c-indium oxide, Ga(In)–Mg(In), charge 0, spin 1/2, on the In site with 6 O at a mean 2.18 Å and the In site with 6 O at a mean 2.19 Å, about C1 symmetry, nucleus: In with 6 O at 2.11 to 2.33 Å, 2.33 Å from the atom with the most spin; r2SCAN on HSE06 geometries (remark: a lower, rearranged state exists; the isotropic part lacks core polarization); isotropic ¹¹⁵In hyperfine coupling a: -52.8 MHz; axial ¹¹⁵In hyperfine coupling b (A∥ = a + 2b): -2.46 MHz